DFT results

When monoclinic TlTi₄V₂O₄N₄ (P2₁/m) (no spin) is calculated with DFT (r2SCAN), the density is 5.88 g/cm³, the cohesive energy is 6.15 eV/atom and the states at Fermi level is 0.445 per eV per atom. We ran DFT (r2SCAN) on orthorhombic HfTi₁₂Ge₁₁O₄₈ (Cmmm) and found that its density is 5.31 g/cm³ and its energy above competing phases is 25 meV/atom. When Fe3(BO3)2 (Pnnm) is calculated with r2SCAN+U, the density is 4.33 g/cm³ and the energy above competing phases is 5 meV/atom. When rhombohedral Y₃O₃SeCl (R3̄m) is calculated with vdW-DF-cx, the density is 5.01 g/cm³ and the energy above competing phases is 2 meV/atom. We ran r2SCAN+rVV10 on Sn(BF4)F (P21) and found that its density is 4.10 g/cm³, its energy above competing phases is -12 meV/atom and its cohesive energy is 4.87 eV/atom. When Ca2Ag4Sn3GeCl16 (P1) is calculated with r2SCAN+rVV10, the density is 3.62 g/cm³, the energy above competing phases is 62 meV/atom and the cohesive energy is 3.35 eV/atom. We ran DFT (r2SCAN) on hexagonal Nb₃Al₂C₂ (P6̄m2) and found that its density is 5.78 g/cm³, its energy above competing phases is 168 meV/atom, its cohesive energy is 6.40 eV/atom and its states at Fermi level is 0.41 per eV per atom. When orthorhombic Zr₂AlSi₃ (Amm2) is calculated with DFT (r2SCAN), the density is 4.76 g/cm³, the cohesive energy is 5.47 eV/atom and the states at Fermi level is 0.255 per eV per atom. When tetragonal HgSc₂HfS₆ (I4₁/amd) is calculated with DFT (r2SCAN), the density is 4.75 g/cm³, the energy above competing phases is 26 meV/atom and the cohesive energy is 4.93 eV/atom. When K2Zn13Se14 (P-4m2) is calculated with r2SCAN+rVV10, the density is 5.05 g/cm³ and the cohesive energy is 2.98 eV/atom. We ran DFT (r2SCAN) on orthorhombic Ba₃ZnO (Cmcm) and found that its density is 5.02 g/cm³, its energy above competing phases is 112 meV/atom, its cohesive energy is 3.17 eV/atom and its states at Fermi level is 0.45 per eV per atom. When Zr2O2Te (P-3m1) is calculated with DFT (r2SCAN), the density is 6.84 g/cm³, the energy above competing phases is 294 meV/atom, the cohesive energy is 6.23 eV/atom and the states at Fermi level is 0.52 per eV per atom.